Simulation summary

## ruthenium (Ru) (P63/mmc), isolated 2.99 nm thick (0001) slab, 14-atomic-layer slab, ordered F adsorption on the top side at a coverage of 7.9 × 10¹⁴ atoms/cm²
PBEsol on rescaled r2SCAN geometries results
remark: not checked against measurements
adsorption energy per F atom relative to ½ F2 (negative = bound, no ZPE): -3.01 eV